Calculated properties

HSE06 gives In2Al2PAs3 (P3m1) (-1.2% biaxial strain in the (10-10) plane) (remark: without LO-TO splitting) a top zone-centre optical mode of 440 cm⁻¹.